First-principles data

Compound, Space group, Theory, Heat of formation [eV/atom]
MoIr₅Si₄, No. 123, MS-B86bl, -0.4